Calculated properties

Within optB88-vdW, zinc-blende AlP (#216) is found to have a ΔH<sub>f</sub> of -0.76 eV per atom. Experimentally, AlP (F-43m) has a formation enthalpy of -0.85 eV/atom.
Within PBE0, ZnEr<sub>2</sub>BaO<sub>5</sub> (#62) is found to have an ε<sub>inf</sub> of 3.96.